Computed values

Formula	Case	Theory	Remark	log10(k/s⁻¹) from the adsorbed state at 300 °C	log10(k/s⁻¹) from the adsorbed state at 400 °C
α-cristobalite SiO₂(101) surface with 4.9 single silanol groups/nm²	reaction O-B(OEt)2* + H2O → O-B(OH)(OEt)* + EtOH (co-reactant's ligand exchange; following O-H* + B(OEt)3 → O-B(OEt)2* + EtOH; the grafted B is bonded to one O of the surface), simulation cell of area 1.63 nm²	transition-state theory on HSE06-D3(BJ)//r2SCAN+rVV10	r2SCAN+rVV10 missed its lab check on barriers; the products lie above the transition state	5.8	6.7